Within r2SCAN+rVV10, rhombohedral BiSnSb<sub>2</sub> (R-3m) is found to have a bulk modulus of 59 GPa.
Within Boltzmann equation in r2SCAN, rhombohedral Ra<sub>3</sub>AcB<sub>3</sub>O<sub>9</sub> (R-3) (temperature: 300) is found to have a r2SCAN Boltzmann-equation mean phonon linewidth relative to frequency at 300 K of 14.10 %.